Calculated properties

crystal, space group, system, theory, remark, result
Sc3ZnS, Cmcm, -, r2SCAN, -, density of states N(E) averaged over approximately EF ± 0.2 eV 0.500 states/eV per atom
HfZrTaS6, R3, on the lattice of HfZrTaSe6, r2SCAN+D3(BJ), -, density of states N(E) averaged over approximately EF ± 0.2 eV 0.529 states/eV per atom
ZrRh4Ga3, R-3m, -2% biaxial strain in the (0001) plane, BEEF-vdW, -, density of states N(E) averaged over approximately EF ± 0.2 eV 0.518 states/eV per atom
PdCuSn, P4/nmm, -, PBEsol, -, density of states N(E) averaged over approximately EF ± 0.2 eV 0.427 states/eV per atom
MgScIr4, F-43m, "+1% uniaxial strain along [111], other dimensions held", OFR2, -, density of states N(E) averaged over approximately EF ± 0.2 eV 0.879 states/eV per atom
Ti3Ru4Sb, R-3m, on the lattice of Sc3Ru4Sb, BEEF-vdW, -, density of states N(E) averaged over approximately EF ± 0.2 eV 1.106 states/eV per atom
TiPt2S2Se4, P3m1, at 1 GPa, MS-PBEl, -, density of states N(E) averaged over approximately EF ± 0.2 eV 0.221 states/eV per atom
Y2AuZn, Fm-3m, -, rev-vdW-DF2, -, density of states N(E) averaged over approximately EF ± 0.2 eV 0.734 states/eV per atom; average Fermi velocity 4.083 10⁵ m/s
GeSiC, P-3m1, -1.2% biaxial strain in the (0001) plane, rev-vdW-DF2, -, density of states N(E) averaged over approximately EF ± 0.2 eV 0.177 states/eV per atom; strain energy 4.677 meV per atom; average in-plane stress (σxx + σyy)/2 (tensile > 0) -4.153 GPa
TiTaIrNi5, Pmm2, -, PBEsol, doubtful, density of states N(E) averaged over approximately EF ± 0.2 eV 0.379 states/eV per atom
HfPt2S2Se4, P-3m1, on the lattice of TiPt2S2Se4, TPSS, -, density of states N(E) averaged over approximately EF ± 0.2 eV 0.123 states/eV per atom
WNi4Al3, I4/mmm, +2% uniaxial strain along [001], mBEEF, -, density of states N(E) averaged over approximately EF ± 0.2 eV 0.536 states/eV per atom